Compound & Space group & Theory & Result \\
\hline
Mn₃Fe₂Si₃ & P6₃/mcm & r²SCAN & ratio of the second-greatest to the greatest of the three principal plasma energies 0.60; share of sunlight that a flat surface absorbs 46 %; transmittance of daylight through a film 200 nm thick 0.00 %; plasmonic quality −ε1/ε2 at 555 nm 0.00; reflectance at 555 nm 51 %; contrast of the reflectance between polarisations at 555 nm 2 points \\
NbGe2 & P6222 & r²SCAN & ratio of the second-greatest to the greatest of the three principal plasma energies 0.88; share of sunlight that a flat surface absorbs 45 %; transmittance of daylight through a film 200 nm thick 0.00 %; plasmonic quality −ε1/ε2 at 555 nm 0.00; reflectance at 555 nm 58 %; contrast of the reflectance between polarisations at 555 nm 5 points \\
Ca3Ga11 & Immm & r2SCAN+rVV10 & ratio of the second-greatest to the greatest of the three principal plasma energies 0.95; share of sunlight that a flat surface absorbs 31 %; transmittance of daylight through a film 10 nm thick 15 %; plasmonic quality −ε1/ε2 at 633 nm 0.19; reflectance at 633 nm 63 %; contrast of the reflectance between polarisations at 633 nm 6 points \\
DyMgPd & P6̄2m & r²SCAN & ratio of the second-greatest to the greatest of the three principal plasma energies 0.67; share of sunlight that a flat surface absorbs 35 %; transmittance of daylight through a film 10 nm thick 33 %; plasmonic quality −ε1/ε2 at 633 nm 0.55; reflectance at 633 nm 63 %; contrast of the reflectance between polarisations at 633 nm 2 points \\
NaMg₄Ga & Pmma & r²SCAN & ratio of the second-greatest to the greatest of the three principal plasma energies 0.84; share of sunlight that a flat surface absorbs 29 %; transmittance of daylight through a film 10 nm thick 19 %; plasmonic quality −ε1/ε2 at 300 nm 2.54; reflectance at 300 nm 78 %; contrast of the reflectance between polarisations at 300 nm 9 points \\
Nb₂CuAl₃ & R3̄m & r²SCAN & ratio of the second-greatest to the greatest of the three principal plasma energies 0.89; share of sunlight that a flat surface absorbs 44 %; transmittance of daylight through a film 10 nm thick 20 %; plasmonic quality −ε1/ε2 at 633 nm 0.00; reflectance at 633 nm 54 %; contrast of the reflectance between polarisations at 633 nm 5 points \\
B2 NiAl & - & r²SCAN & ratio of the second-greatest to the greatest of the three principal plasma energies 1; share of sunlight that a flat surface absorbs 37 %; transmittance of daylight through a film 200 nm thick 0.00 %; plasmonic quality −ε1/ε2 at 555 nm 0.00; reflectance at 555 nm 34 %; contrast of the reflectance between polarisations at 555 nm 0 points \\
CoNiSi₄ & P4/mmm & r²SCAN & ratio of the second-greatest to the greatest of the three principal plasma energies 1; share of sunlight that a flat surface absorbs 49 %; transmittance of daylight through a film 200 nm thick 0.00 %; plasmonic quality −ε1/ε2 at 555 nm 0.00; reflectance at 555 nm 35 %; contrast of the reflectance between polarisations at 555 nm 0 points \\
Pr₅Bi₄Te & R3̄m & r²SCAN & ratio of the second-greatest to the greatest of the three principal plasma energies 1; share of sunlight that a flat surface absorbs 60 %; transmittance of daylight through a film 10 nm thick 34 %; plasmonic quality −ε1/ε2 at 633 nm 0.00; reflectance at 633 nm 39 %; contrast of the reflectance between polarisations at 633 nm 0 points \\
Fe₆IrSi & P4/mmm & r²SCAN & ratio of the second-greatest to the greatest of the three principal plasma energies 0.95; share of sunlight that a flat surface absorbs 37 %; transmittance of daylight through a film 10 nm thick 21 %; plasmonic quality −ε1/ε2 at 633 nm 0.27; reflectance at 633 nm 62 %; contrast of the reflectance between polarisations at 633 nm 0 points \\
Ti₂AlSi₃ & Amm2 & r²SCAN & ratio of the second-greatest to the greatest of the three principal plasma energies 0.72; share of sunlight that a flat surface absorbs 47 %; transmittance of daylight through a film 10 nm thick 21 %; plasmonic quality −ε1/ε2 at 300 nm 0.00; reflectance at 300 nm 49 %; contrast of the reflectance between polarisations at 300 nm 7 points \\
HgGeSe & Cmme & r2SCAN+rVV10 & ratio of the second-greatest to the greatest of the three principal plasma energies 0.84; share of sunlight that a flat surface absorbs 43 %; transmittance of daylight through a film 200 nm thick 0.00 %; plasmonic quality −ε1/ε2 at 555 nm 0.20; reflectance at 555 nm 59 %; contrast of the reflectance between polarisations at 555 nm 38 points \\
La₅CuBi₃ & P6₃/mcm & r²SCAN & ratio of the second-greatest to the greatest of the three principal plasma energies 0.47; share of sunlight that a flat surface absorbs 56 %; transmittance of daylight through a film 200 nm thick 0.00 %; plasmonic quality −ε1/ε2 at 555 nm 0.00; reflectance at 555 nm 40 %; contrast of the reflectance between polarisations at 555 nm 2 points \\
GaSnBi & Pnma & r2SCAN+rVV10 & ratio of the second-greatest to the greatest of the three principal plasma energies 0.80; share of sunlight that a flat surface absorbs 19 %; transmittance of daylight through a film 200 nm thick 0.00 %; plasmonic quality −ε1/ε2 at 555 nm 1.21; reflectance at 555 nm 80 %; contrast of the reflectance between polarisations at 555 nm 8 points \\
Rh3Te8 & R-3 & r²SCAN & ratio of the second-greatest to the greatest of the three principal plasma energies 1; share of sunlight that a flat surface absorbs 50 %; transmittance of daylight through a film 200 nm thick 0.00 %; plasmonic quality −ε1/ε2 at 555 nm 0.00; reflectance at 555 nm 49 %; contrast of the reflectance between polarisations at 555 nm 8 points \\
Hf3SiC & Cmcm & r2SCAN+rVV10 & ratio of the second-greatest to the greatest of the three principal plasma energies 0.61; share of sunlight that a flat surface absorbs 50 %; transmittance of daylight through a film 10 nm thick 31 %; plasmonic quality −ε1/ε2 at 633 nm 0.00; reflectance at 633 nm 44 %; contrast of the reflectance between polarisations at 633 nm 5 points \\